Crystal	Symmetry	Case	Functional	Result
Hf4ZnC2Sb	#187	Nb substitutional on Hf (Nb_Hf) (site 1 of 2), 1 in every 16 substituted	SOGGA	density of electronic states g(E) within roughly 0.4 eV on either side of the Fermi level 0.472 states/eV per atom
CaAg4Al8Si	#99	-	HSE06	density of electronic states g(E) within roughly 0.4 eV on either side of the Fermi level 0.230 states/eV per atom
La2Ni4GaSi3	#115	neutral missing Si atom (v_Si) (4-fold site), 30-atom simulation cell	HSE06	density of electronic states g(E) within roughly 0.4 eV on either side of the Fermi level 0.562 states/eV per atom
Ti8Ta6Al	R-3	-	HSE06	density of electronic states g(E) within roughly 0.4 eV on either side of the Fermi level 0.875 states/eV per atom
VNiGa	#187	Si substitutional on Ga (Si_Ga), 1 in every 12 substituted	r²SCAN	density of electronic states g(E) within roughly 0.4 eV on either side of the Fermi level 0.937 states/eV per atom
HfTaGe	#139	-	r²SCAN	density of electronic states g(E) within roughly 0.4 eV on either side of the Fermi level 0.411 states/eV per atom
In2Au2Sn3	#107	Hg substitutional on In (Hg_In) (12-fold site), 1 in every 10 substituted	GGA-PBEsol	density of electronic states g(E) within roughly 0.4 eV on either side of the Fermi level 0.403 states/eV per atom
Ta4C2Se3S	#6	-	HSE06+D3(BJ)	density of electronic states g(E) within roughly 0.4 eV on either side of the Fermi level 0.176 states/eV per atom; formation energy referenced to the R-3m phases of Ta2CS2 and Ta2CSe2 0.723 meV/atom